Computed values

We ran r2SCAN+rVV10 on the (0 1 0) facet of orthorhombic chromium molybdenum arsenide (CrMoAs2) (space group Pmc21) (6.2 Å film) and found that its surface formation energy is 2.58 J/m^2.